First-principles data

Calculations on MgZrN2 in Pnma with DFT (r2SCAN) yield a highest phonon frequency ω_max of 769 1/cm, a highest long-wavelength LO phonon frequency ω_LO of 769 1/cm, an average phonon frequency of 385 1/cm, a Debye temperature Θ_D based on the mean phonon frequency ⟨ω⟩ of 739 K, a largest phonon band gap of 24 1/cm and a zero-point vibrational energy of 71.6 meV/atom.

With DFT (r2SCAN), we obtain for Na4GeO4 in P-1 a highest phonon frequency ω_max of 787 1/cm, a highest long-wavelength LO phonon frequency ω_LO of 787 1/cm, an average phonon frequency of 307 1/cm, a Debye temperature Θ_D based on the mean phonon frequency ⟨ω⟩ of 590 K, a largest phonon band gap of 222 1/cm and a zero-point vibrational energy of 57.2 meV/atom.

Calculations on Y2Te4O11 in C2/c with DFT (r2SCAN) yield a highest phonon frequency ω_max of 817 1/cm, a highest long-wavelength LO phonon frequency ω_LO of 817 1/cm, an average phonon frequency of 332 1/cm, a Debye temperature Θ_D based on the mean phonon frequency ⟨ω⟩ of 636 K, a largest phonon band gap of 79 1/cm and a zero-point vibrational energy of 61.7 meV/atom.

With r²SCAN+U, we obtain for V3OF5 in C2/m (remark: may be too low, without LO-TO splitting) a highest phonon frequency ω_max of 532 1/cm.

Calculations on Tl3VSe4 in I-43m with r²SCAN+rVV10 yield a highest phonon frequency ω_max of 381 1/cm, a highest long-wavelength LO phonon frequency ω_LO of 381 1/cm, an average phonon frequency of 114 1/cm, a Debye temperature Θ_D based on the mean phonon frequency ⟨ω⟩ of 219 K, a largest phonon band gap of 137 1/cm and a zero-point vibrational energy of 21.2 meV/atom.

Calculations on Y2As4O9 in P-1 with DFT (r2SCAN) yield a highest phonon frequency ω_max of 857 1/cm, a highest long-wavelength LO phonon frequency ω_LO of 857 1/cm, an average phonon frequency of 344 1/cm, a Debye temperature Θ_D based on the mean phonon frequency ⟨ω⟩ of 659 K, a largest phonon band gap of 19 1/cm and a zero-point vibrational energy of 63.9 meV/atom.

Calculations on TiW3 in Immm with DFT (r2SCAN) yield a highest phonon frequency ω_max of 303 1/cm, an average phonon frequency of 181 1/cm, a Debye temperature Θ_D based on the mean phonon frequency ⟨ω⟩ of 346 K, a largest phonon band gap of 11 1/cm, a zero-point vibrational energy of 33.6 meV/atom and a constant-volume specific heat capacity at 298 K of 0.155 kJ/(kg K).

With r²SCAN+rVV10, we obtain for KPb2I5 in I4/mcm a highest phonon frequency ω_max of 123 1/cm, a highest long-wavelength LO phonon frequency ω_LO of 121 1/cm, an average phonon frequency of 64 1/cm, a Debye temperature Θ_D based on the mean phonon frequency ⟨ω⟩ of 123 K, a largest phonon band gap of 0 1/cm and a zero-point vibrational energy of 11.9 meV/atom.

With DFT (r2SCAN), we obtain for InP4N7 in Pmn21 a highest phonon frequency ω_max of 1358 1/cm, a highest long-wavelength LO phonon frequency ω_LO of 1358 1/cm, an average phonon frequency of 579 1/cm, a Debye temperature Θ_D based on the mean phonon frequency ⟨ω⟩ of 1111 K, a largest phonon band gap of 173 1/cm and a zero-point vibrational energy of 107.7 meV/atom.

Calculations on Y4TeSe5 in C2/m with r²SCAN+rVV10 yield a highest phonon frequency ω_max of 264 1/cm, a highest long-wavelength LO phonon frequency ω_LO of 264 1/cm, an average phonon frequency of 132 1/cm, a Debye temperature Θ_D based on the mean phonon frequency ⟨ω⟩ of 253 K, a largest phonon band gap of 0 1/cm and a zero-point vibrational energy of 24.5 meV/atom.

With DFT (r2SCAN), we obtain for Yb2Sn in P63/mmc a highest phonon frequency ω_max of 144 1/cm, an average phonon frequency of 83 1/cm, a Debye temperature Θ_D based on the mean phonon frequency ⟨ω⟩ of 160 K, a largest phonon band gap of 7 1/cm, a zero-point vibrational energy of 15.5 meV/atom and a constant-volume specific heat capacity at 298 K of 0.159 kJ/(kg K).

With DFT (r2SCAN), we obtain for La7GdO12 in I212121 a highest phonon frequency ω_max of 541 1/cm, a highest long-wavelength LO phonon frequency ω_LO of 536 1/cm, an average phonon frequency of 257 1/cm, a Debye temperature Θ_D based on the mean phonon frequency ⟨ω⟩ of 493 K, a largest phonon band gap of 70 1/cm and a zero-point vibrational energy of 47.8 meV/atom.